At the GGA-PBEsol level, Gd3InO (Pm-3m) shows a D_calc of 9.184 g/cm³, a mean nearest-neighbour (NN) spacing of 2.586 angstrom, a length of lattice vector a of 4.776 angstrom and a mean separation ⟨d⟩ between indium and its 12 closest neighbors of 3.377 angstrom.

At the r²SCAN level, orthorhombic Cr2MoNi2W (Pmma) (2 + 2 superlattice) shows a D_calc of 11.21 g/cm³, a mean nearest-neighbour (NN) spacing of 2.459 angstrom, a length of lattice vector a of 4.563 angstrom, a cell length b of 4.770 angstrom, a c of 6.824 angstrom and a mean separation ⟨d⟩ between tungsten and its 16 closest neighbors of 2.796 angstrom.

Experiment gives MgS (cubic, Fm-3m) a density of 2.68 g/cm³ (theoretical density). At the HSE level, wurtzite MgS (P6_3mc) shows a D_calc of 2.063 g/cm³, a mean nearest-neighbour (NN) spacing of 2.450 angstrom, a length of lattice vector a of 4.031 angstrom, a c of 6.450 angstrom and a mean separation ⟨d⟩ between magnesium and its 4 closest neighbors of 2.452 angstrom.

According to GGA-PBEsol, tetragonal ordered PbSe0.5S0.5 (P4/mmm) (3 + 3 superlattice) (remark: doubtful: the k-mesh, or the interpolation on it, may be too coarse) has a D_calc of 8.080 g/cm³, a mean nearest-neighbour (NN) spacing of 2.945 angstrom, a length of lattice vector a of 4.264 angstrom, a c of 17.81 angstrom, a mean separation ⟨d⟩ between selenium and its 6 closest neighbors of 3.018 angstrom and a mean separation ⟨d⟩ between sulfur and its 6 closest neighbors of 2.983 angstrom.

At the r²SCAN level, tetragonal Al2Cu2Rh (P4/m) (1 + 1 superlattice) shows a D_calc of 7.312 g/cm³, a mean nearest-neighbour (NN) spacing of 2.551 angstrom, a length of lattice vector a of 6.171 angstrom, a c of 3.387 angstrom, a mean separation ⟨d⟩ between copper and its 12 closest neighbors of 2.640 angstrom and a mean separation ⟨d⟩ between aluminum and its 12 closest neighbors of 2.647 angstrom.

At the HSE level, tetragonal Ga2O8PV (P-4) (2 + 2 superlattice) shows a D_calc of 2.777 g/cm³, a mean nearest-neighbour (NN) spacing of 1.644 angstrom, a length of lattice vector a of 5.185 angstrom, a c of 15.54 angstrom, a mean separation ⟨d⟩ between vanadium and its 4 closest neighbors of 1.692 angstrom and a mean separation ⟨d⟩ between phosphorus and its 4 closest neighbors of 1.527 angstrom.

At the r²SCAN level, In2SbAs (P4/mmm) (1 + 1 superlattice) shows a D_calc of 6.875 g/cm³, a mean nearest-neighbour (NN) spacing of 2.946 angstrom, a length of lattice vector a of 4.181 angstrom, a c of 5.891 angstrom, a mean separation ⟨d⟩ between arsenic and its 6 closest neighbors of 2.953 angstrom and a mean separation ⟨d⟩ between antimony and its 6 closest neighbors of 2.953 angstrom.

At the r²SCAN level, TiVB2 (C2/m) (2 + 2 superlattice) shows a D_calc of 5.124 g/cm³, a mean nearest-neighbour (NN) spacing of 2.029 angstrom, a length of lattice vector a of 8.268 angstrom, a cell length b of 3.147 angstrom, a c of 6.001 angstrom and a β angle of the conventional unit cell of 90.02 deg.

At the HSE level, rhombohedral Cs2Cu3P2Rb (R-3m) shows a D_calc of 4.329 g/cm³, a mean nearest-neighbour (NN) spacing of 2.775 angstrom, a length of lattice vector a of 6.282 angstrom, a c of 20.33 angstrom and a mean separation ⟨d⟩ between cesium and its 14 closest neighbors of 3.723 angstrom.

At the GGA-PBEsol level, tetragonal Fe4KRbSe4 (P4/nmm) (2 + 2 superlattice) shows a D_calc of 5.428 g/cm³, a mean nearest-neighbour (NN) spacing of 2.628 angstrom, a length of lattice vector a of 3.697 angstrom, a c of 29.72 angstrom, a mean separation ⟨d⟩ between potassium and its 20 closest neighbors of 3.701 angstrom and a mean separation ⟨d⟩ between rubidium and its 20 closest neighbors of 3.788 angstrom.

According to r²SCAN, cubic Ta3Te (Pm-3n) has a D_calc of 15.20 g/cm³, a mean nearest-neighbour (NN) spacing of 2.714 angstrom, a length of lattice vector a of 5.272 angstrom and a mean separation ⟨d⟩ between tantalum and its 14 closest neighbors of 3.063 angstrom.

At the r²SCAN level, tetragonal Au2CdSc4Tl (P4/mmm) (2 + 2 superlattice) shows a D_calc of 8.847 g/cm³, a mean nearest-neighbour (NN) spacing of 2.963 angstrom, a mean separation ⟨d⟩ between thallium and its 14 closest neighbors of 3.285 angstrom and a mean separation ⟨d⟩ between cadmium and its 14 closest neighbors of 3.224 angstrom.

According to r²SCAN, orthorhombic ordered Hf1.5Ti1.5Au (Pmmm) (1 + 1 superlattice) has a D_calc of 11.80 g/cm³, a mean nearest-neighbour (NN) spacing of 2.923 angstrom, a length of lattice vector a of 4.313 angstrom, a cell length b of 4.360 angstrom, a c of 8.032 angstrom and a mean separation ⟨d⟩ between hafnium and its 12 closest neighbors of 3.003 angstrom.

At the r²SCAN level, orthorhombic AsMoP (Pca2_1) (2 + 2 superlattice) shows a D_calc of 7.018 g/cm³, a mean nearest-neighbour (NN) spacing of 2.346 angstrom, a length of lattice vector a of 11.46 angstrom, a cell length b of 6.480 angstrom, a c of 5.144 angstrom and a mean separation ⟨d⟩ between arsenic and its 4 closest neighbors of 2.526 angstrom.

At the HSE level, orthorhombic Cd2Pb4S3Se3 (Pmmm) (1 + 1 superlattice) shows a D_calc of 7.402 g/cm³, a mean nearest-neighbour (NN) spacing of 2.861 angstrom, a length of lattice vector a of 4.141 angstrom, a cell length b of 5.996 angstrom, a c of 12.53 angstrom and a mean separation ⟨d⟩ between sulfur and its 6 closest neighbors of 2.964 angstrom.

According to HSE, monoclinic F2MgP2Sr2Zn (P2_1/m) (2 + 2 superlattice) has a D_calc of 3.960 g/cm³, a mean nearest-neighbour (NN) spacing of 2.492 angstrom, a length of lattice vector a of 8.206 angstrom, a cell length b of 4.100 angstrom, a c of 9.096 angstrom and a β angle of the conventional unit cell of 90.06 deg.

At the r²SCAN level, monoclinic CaIr2O6Sr (C2/m) (2 + 2 superlattice) shows a D_calc of 8.554 g/cm³, a mean nearest-neighbour (NN) spacing of 2.089 angstrom, a length of lattice vector a of 9.954 angstrom, a cell length b of 3.204 angstrom, a c of 14.80 angstrom and a β angle of the conventional unit cell of 90.16 deg.

At the r²SCAN level, orthorhombic AlHfNTiZr (Pmma) (2 + 2 superlattice) shows a D_calc of 7.439 g/cm³, a mean nearest-neighbour (NN) spacing of 2.319 angstrom, a length of lattice vector a of 8.811 angstrom, a cell length b of 3.248 angstrom, a c of 11.19 angstrom and a mean separation ⟨d⟩ between zirconium and its 2 closest neighbors of 2.234 angstrom.

At the GGA-PBEsol level, Ba2Ag2BiSb (P-3m1) (2 + 2 superlattice) shows a D_calc of 7.301 g/cm³, a mean nearest-neighbour (NN) spacing of 3.073 angstrom, a length of lattice vector a of 4.861 angstrom, a c of 18.25 angstrom, a mean separation ⟨d⟩ between bismuth and its 3 closest neighbors of 2.807 angstrom and a mean separation ⟨d⟩ between antimony and its 3 closest neighbors of 2.807 angstrom.

At the r²SCAN level, orthorhombic TeTi3 (Cmcm) shows a D_calc of 6.089 g/cm³, a mean nearest-neighbour (NN) spacing of 2.687 angstrom, a length of lattice vector a of 3.525 angstrom, a cell length b of 9.951 angstrom, a c of 8.433 angstrom and a mean separation ⟨d⟩ between tellurium and its 9 closest neighbors of 2.763 angstrom.

At the r²SCAN level, monoclinic Co3Ge2PtSi2Zr2 (Pm) (2 + 2 superlattice) shows a D_calc of 8.686 g/cm³, a mean nearest-neighbour (NN) spacing of 2.380 angstrom, a length of lattice vector a of 7.787 angstrom, a cell length b of 3.887 angstrom, a c of 9.547 angstrom and a β angle of the conventional unit cell of 90.11 deg.

At the r²SCAN level, rhombohedral CdS3Se3Zn5 (R3) (2 + 2 superlattice) shows a D_calc of 4.849 g/cm³, a mean nearest-neighbour (NN) spacing of 2.393 angstrom, a length of lattice vector a of 6.860 angstrom, a c of 38.94 angstrom, a mean separation ⟨d⟩ between sulfur and its 4 closest neighbors of 2.397 angstrom and a mean separation ⟨d⟩ between selenium and its 4 closest neighbors of 2.466 angstrom.

According to r²SCAN, VCrB2 (Amm2) (1 + 1 superlattice) has a D_calc of 6.019 g/cm³, a mean nearest-neighbour (NN) spacing of 1.981 angstrom, a length of lattice vector a of 2.928 angstrom, a cell length b of 2.973 angstrom, a c of 7.897 angstrom and a mean separation ⟨d⟩ between chromium and its 7 closest neighbors of 2.212 angstrom.

According to HSE, orthorhombic AuCsHgSe2 (Cmme) has a D_calc of 6.891 g/cm³, a mean nearest-neighbour (NN) spacing of 2.751 angstrom, a length of lattice vector a of 7.070 angstrom, a cell length b of 14.12 angstrom, a c of 6.647 angstrom and a mean separation ⟨d⟩ between selenium and its 3 closest neighbors of 2.623 angstrom.